Calculated properties

Calculations on Ti2O3 [C2/c] with r2SCAN+U yield a distance to the convex hull of 0.0 meV/atom and a crystallographic density D$_{x}$ of 4.39 g/cm³. When Ti2O3 (R-3c) is measured, the density is 4.574 g/cm³ (X-ray).